{"formula": "NTi", "sg": "Fm-3m", "case": "cleavage along a (100) plane doped with Mo at Ti sites, 2.79 Mo/nm² (1 per 4 in-plane primitive cells), charge-neutral cell, cleaved between planes 2.12 Å apart, Ti and N in the outermost layer of both faces", "xc": "r²SCAN+rVV10 on r²SCAN geometries", "remark": "not checked against measurements", "W_sep(with Mo) − W_sep(pure) per Mo atom for rigid cleavage [eV]": 0.16, "peak cohesive stress in unrelaxed cleavage, approximated by the stress at r2SCAN's peak-stress opening [GPa]": 35.2, "peak traction change Δσ_max/σ_max,0 relative to the pure crystal (estimated at the r²SCAN peak opening) [%]": 3.5}